Computed values

SevenNet-l3i5 (machine-learned potential) gives F substituting for O (4-fold site) in BaPr2CuO5 [P4/mbm] (1 in 20) a substitution energy of -1.51 eV.
HSE06 hybrid DFT predicts that the V_Ga[0] defect (site 1 of 4) in Ga₄Al₄P₇As [R3m, No. 160] (48-atom cell, μi = μi(pure element)) (remark: doubtful: it includes the strain energy of another functional's geometry) has a defect formation energy of 5.43 eV.
MS1 gives Ta₄Rh(110) [I4/m, No. 87] (5.0 Å thick) (remark: doubtful: it includes the strain energy of another functional's geometry) a surface energy per unit area of 3.41 J/m^2.
r2SCAN meta-GGA gives YNi₂Cu₄(101) [I4/mmm, No. 139] (11.3 Å thick) a surface energy per unit area of 1.86 J/m^2.
DFT (PBEsol) gives MnBSi(010) [P2₁/m, No. 11] (4.3 Å thick) a work function of 4.75 eV.
DFT (PBEsol) gives Al₂Ga₄P₅As [P1, No. 1] a reciprocal of the direction-averaged inverse hole effective mass of 0.236 m_e, a G_VRH of 48.81 GPa, a Young's modulus (Voigt–Reuss–Hill average) of 122.4 GPa, a maximum phonon frequency at Γ (simulation cell) of 440.9 cm⁻¹, a ΔE_mix vs. C2 Ga₆P₅As and C2 Al₆P₅As of 4.754 meV/atom and an isotropic Poisson ratio (VRH) of 0.254.
r2SCAN-L predicts that Ca₂Au₂Al [C2/c, No. 15] has an electronic DOS in a window of about ±0.2 eV centered on the Fermi energy of 0.556 states/eV per atom.
DFT (PBEsol) predicts that the (001) surface of ZrNbSb [I4/mmm] (7.4 Å film) has an electronic DOS in a window of about ±0.2 eV centered on the Fermi energy of 0.610 states/eV per atom.
HSE06 hybrid DFT gives the In_Ni defect in B20 NiSi (substitution level 1/16) a substitution energy of 4.75 eV.
PET-MAD-S 1.6 (machine-learned potential) gives Ag₃Au₃Sn₄Sb₄ [P1̄, No. 2] an atomic volume of 24.6 Å³/atom.
r2SCAN+rVV10+SOC gives the Liᵢ[0] defect in Pb₅SnS₅Te [P3m1, No. 156] (36-atom cell, μi = μi(pure element)) a defect formation energy of -0.89 eV.
r2SCAN meta-GGA predicts that Ca₂Mg₃Ir(101̄0) [P6₃/mmc, No. 194] (10.2 Å thick) has a work function of 2.93 eV.
LAK gives the Snᵢ[0] defect in Zr₆PdSn₂ [P31m, No. 157] (supercell of 27 atoms) an electronic DOS in a window of about ±0.4 eV centered on the Fermi energy of 0.710 states/eV per atom.
BEEF-vdW gives CrSnO₄ [I4̄m2, No. 119] an electronic DOS in a window of about ±0.2 eV centered on the Fermi energy of 0.235 states/eV per atom, a spin polarization ratio near the Fermi energy of 100 % and a maximum spin magnetic moment on a single atom of 2.055 Bohr magnetons.
r2SCAN+rVV10+SOC gives a neutral Ta vacancy (site 1 of 2) in Zr3Ta2AlC2 [P3m1] (32-atom cell) an electronic DOS in a window of about ±0.4 eV centered on the Fermi energy of 0.534 states/eV per atom.
r2SCAN-L predicts that the In_Pb defect (site 1 of 2) in NaIrPb₂O₆ [R3, No. 146] (substitution level 1/6) (remark: doubtful: it includes the strain energy of another functional's geometry) has a substitution energy of -0.94 eV.
r2SCAN meta-GGA gives the As_S defect in Mg₅SSe₄ [Immm, No. 71] (substitution level 1/7) a total spin moment per cell of 1 Bohr magnetons and a maximum spin magnetic moment on a single atom of 0.417 Bohr magnetons.
HSE06 hybrid DFT gives Y substituting for Sc in Sc4C3 [I-43d] (1 in 32) a computed largest spacing between adjacent energy levels near the Fermi level of 1.032 eV and a computed energy separation between the highest filled and lowest empty states of 1.032 eV.
HISS gives LaPt₂SnP(110) [P4/nmm, No. 129] (6.7 Å thick) (remark: doubtful) an electronic DOS in a window of about ±0.2 eV centered on the Fermi energy of 0.329 states/eV per atom.
HSEsol predicts that the Co_Zn[0] defect in CoZnO₂ [Pc, No. 7] (supercell of 32 atoms) has a total spin moment per cell of 3 Bohr magnetons and a maximum spin magnetic moment on a single atom of 2.440 Bohr magnetons.
rev-vdW-DF2 predicts that Li₂SrAg₂P₂ [R3̄m, No. 166] has an electronic DOS in a window of about ±0.2 eV centered on the Fermi energy of 0.097 states/eV per atom.
PET-OMat-S (machine-learned potential) gives LaNiRhSn2 [P4/nmm] a C44 of 39.19 GPa, an isotropic Poisson ratio (VRH) of 0.338, a longitudinal sound speed in the polycrystalline material of 4.156 km/s, a transverse wave speed cT in a polycrystalline solid of 2.057 km/s and a Debye temperature from elastic wave velocities of 248.3 K.
HSE06 hybrid DFT predicts that SrRhO₆At [P312, No. 149] has a computed largest spacing between adjacent energy levels near the Fermi level of 1.805 eV and a computed energy separation between the highest filled and lowest empty states of 1.504 eV.
DFT (PBEsol) predicts that the Cd_Ca defect in SrCaSi₄ [P3̄m1, No. 164] (substitution level 1/4) has an electronic DOS in a window of about ±0.4 eV centered on the Fermi energy of 0.246 states/eV per atom.
When AgSbS2 (phase not stated) is measured, the formation enthalpy is -103 kJ/mol (298 K, EMF). HSE06 hybrid DFT predicts that AgSbS₂ [P2/c, No. 13] has an enthalpy of formation of -0.20 eV/atom.
B1WC predicts that the Sb_In[0] defect in InGa₃P₃Sb [Pmm2, No. 25] (supercell of 32 atoms) has a computed largest spacing between adjacent energy levels near the Fermi level of 0.872 eV and a computed energy separation between the highest filled and lowest empty states of 0.872 eV.
HSE06 hybrid DFT predicts that MgAg2SiS4 [Fmm2] has a computed band gap of 2.67 eV.
HSE06 hybrid DFT gives the Te_Ca defect in cubic CaF₂ (substitution level 1/8) a substitution energy of 10.10 eV.
DFT (PBEsol) gives the Hf_Ti defect in Ti₂CoPd [P4/mmm, No. 123] (substitution level 1/16) an electronic DOS in a window of about ±0.4 eV centered on the Fermi energy of 1.149 states/eV per atom, a spin polarization ratio near the Fermi energy of 3.22 % and a maximum spin magnetic moment on a single atom of 0.213 Bohr magnetons.
DFT (PBEsol) gives Hf₂TiN₂ [C2/m, No. 12] a bulk elastic modulus of 218 GPa.
DFT-LDA predicts that the Bᵢ[0] defect in TiNi₂CuAl₂ [Amm2, No. 38] (supercell of 24 atoms) has an electronic DOS in a window of about ±0.4 eV centered on the Fermi energy of 0.651 states/eV per atom.
r2SCAN+rVV10 gives Sn₂GeSi [P6̄m2, No. 187] an electronic DOS in a window of about ±0.4 eV centered on the Fermi energy of 0.047 states/eV per atom.